First-principles data

Within r2SCAN+rVV10, Pca2₁ ZrO2 with 6.25% Sn on the cation sites (in-plane cell vectors of the polar phase's (001) plane scaled by +2% biaxial strain, own orientation of lowest energy, one special quasi-random Zr30Sn2O64 cell) is found to have an effective number of nearest neighbors of Sn of 5.9, a mean bond length around Sn of 2.091 Å, an effective number of nearest neighbors of Zr of 6.5, a mean bond length around Zr of 2.149 Å, an effective number of nearest neighbors of O of 3.3 and a mean bond length around O of 2.146 Å.